{"formula": "triclinic Y11AgNb3ReO28", "sg": "P1", "case": "(01-1)-oriented surface", "xc": "r²SCAN", "remark": "may be polar", "surface energy [J/m2]": 0.90}
{"formula": "trigonal Zr2CS2", "sg": "P-3m1", "case": "(0001)-oriented surface", "xc": "r²SCAN", "surface energy [J/m2]": 0.04}
{"formula": "monoclinic CaNd3Ru4O12", "sg": "Pm", "case": "(11-1)-oriented surface", "xc": "r²SCAN", "surface energy [J/m2]": 1.58}
{"formula": "orthorhombic Cu4ZnAl", "sg": "Amm2", "case": "(031)-oriented surface", "xc": "r²SCAN", "surface energy [J/m2]": 1.43}
{"formula": "trigonal SrSnTe2", "sg": "P-3m1", "case": "(0001)-oriented surface", "xc": "r²SCAN", "surface energy [J/m2]": 0.23}
{"formula": "hexagonal ScCuSb", "sg": "P-6m2", "case": "(10-16)-oriented surface", "xc": "r²SCAN", "surface energy [J/m2]": 1.00}
{"formula": "triclinic Sc4Hf3O12", "sg": "P-1", "case": "(20-1)-oriented surface", "xc": "r²SCAN", "surface energy [J/m2]": 1.21}
{"formula": "trigonal LaO", "sg": "P3m1", "case": "(0001)-oriented surface", "xc": "r²SCAN", "surface energy [J/m2]": 0.74}
{"formula": "rhombohedral Dy2Mg2NiCuBi4", "sg": "R3m", "case": "(0001)-oriented surface, NM calculation", "xc": "r2SCAN+rVV10", "surface energy [J/m2]": 1.13}
{"formula": "Ba3Zn2(BO3)3F", "sg": "Pnma", "case": "(011) surface", "xc": "r²SCAN", "surface energy [J/m2]": 0.76}
{"formula": "Fe(NO3)2", "sg": "Pbca", "case": "(010) surface", "xc": "r2SCAN+U+rVV10", "surface energy [J/m2]": 0.41}
{"formula": "Mg3Cd3Zn2S8", "sg": "R3m", "case": "(21-31) surface", "xc": "r2SCAN+rVV10", "surface energy [J/m2]": 0.82}
{"formula": "Cu3Ge2Nb2O12", "sg": "C2/m", "case": "(021) surface", "xc": "r2SCAN+U", "remark": "may be polar", "surface energy [J/m2]": 1.30}
{"formula": "La2NiZn2", "sg": "Cmcm", "case": "(010) surface, no spin", "xc": "PBEsol", "surface energy [J/m2]": 0.58}
{"formula": "AuScS2", "sg": "R-3m", "case": "(01-12) surface", "xc": "r²SCAN", "surface energy [J/m2]": 0.44}
{"formula": "tetragonal In2SnTe", "sg": "I-42d", "case": "(102)-oriented surface", "xc": "r2SCAN+rVV10", "surface energy [J/m2]": 0.52}
{"formula": "α-SnO", "sg": "P4/nmm", "case": "(001)-oriented surface", "xc": "r2SCAN+rVV10", "surface energy [J/m2]": 0.26}
{"formula": "orthorhombic Mg22SnTe24", "sg": "Pmm2", "case": "(100)-oriented surface", "xc": "r²SCAN", "remark": "may be polar", "surface energy [J/m2]": 0.43}
{"formula": "hexagonal BaPd5", "sg": "P6/mmm", "case": "(21-31)-oriented surface", "xc": "r²SCAN", "surface energy [J/m2]": 1.29}
{"formula": "tetragonal ZrPd2", "sg": "I4/mmm", "case": "(110)-oriented surface", "xc": "r²SCAN", "surface energy [J/m2]": 1.51}
{"formula": "orthorhombic SrCaSiO4", "sg": "Pnma", "case": "(112)-oriented surface", "xc": "r²SCAN", "surface energy [J/m2]": 1.06}
{"formula": "CaCdPd2Sn4O12", "sg": "Pmmm", "case": "(021) surface", "xc": "r2SCAN+rVV10", "surface energy [J/m2]": 1.27}
{"formula": "orthorhombic AgCO3", "sg": "Cmcm", "case": "(110)-oriented surface", "xc": "r²SCAN", "surface energy [J/m2]": 0.17}
{"formula": "rhombohedral Ba2BiI", "sg": "R-3m", "case": "(10-17)-oriented surface", "xc": "r²SCAN", "surface energy [J/m2]": 0.30}